First-principles data

compound, symmetry, theory, reflectance (λ = 450 nm) [%], reflectance (λ = 550 nm) [%], reflectance (λ = 633 nm) [%], reflectance (λ = 650 nm) [%]
tetragonal BaCa₂LaIr, P4/mmm, r²SCAN, 56, 49, 48, 47
orthorhombic CaCuZn, Imm2, r²SCAN, 65, 71, 70, 69
monoclinic Rh₃Sb₂As₂, P2₁/c, r²SCAN, 47, 49, 52, 52
monoclinic Mg₄Ga₂Al₅, P2/m, r²SCAN, 82, 82, 83, 84
tetragonal Sr₂Ga₃Al₄Sn, P4̄m2, r²SCAN, 63, 59, 58, 58
tetragonal Sc₂RhIr, P4/mmm, r²SCAN, 31, 51, 64, 65
rhombohedral La₈Ir₃Te₄S, R3̄m, r2SCAN+rVV10, 44, 36, 30, 29
Ca2Pd2Cu, Immm, r²SCAN, 46, 46, 50, 51
tetragonal Sr₂LaZn₂, P4/mbm, r²SCAN, 49, 63, 61, 60
orthorhombic BaPtGe₂, Cmcm, r²SCAN, 40, 41, 42, 42
hexagonal CaNi₂Al₃, P6/mmm, r²SCAN, 46, 48, 59, 62
tetragonal Sr₂Pd₄SnSi₃, P4̄m2, r²SCAN, 53, 67, 69, 70
tetragonal AgAu₂Bi, P4/mmm, r²SCAN, 60, 63, 66, 66
orthorhombic NiAl₆, Cmcm, r²SCAN, 76, 79, 81, 82
orthorhombic CaMg₆Ag₆, Immm, r²SCAN, 75, 86, 88, 88
tetragonal Ca₂MgZn₄Ga₃, P4̄m2, r²SCAN, 55, 54, 48, 49
cubic Ba₃InO, Pm3̄m, r2SCAN+rVV10, 38, 37, 38, 39
tetragonal YAg₂Ga₂, I4/mmm, r²SCAN, 42, 47, 63, 64
γ2-AuZn₃, -, r²SCAN, 72, 69, 66, 66
tetragonal TaNb₃Mn₄, P4/mmm, r²SCAN, 62, 63, 62, 61
Sr2Pt4AgIn3, P-4m2, r²SCAN, 52, 59, 59, 60
TaNi3S4, P-43m, r²SCAN, 29, 16, 16, 19
monoclinic SrCaLa₂Se₄, P2/m, r2SCAN+rVV10, 10, 11, 17, 17
monoclinic MgPd₅, C2/m, r²SCAN, 58, 61, 65, 65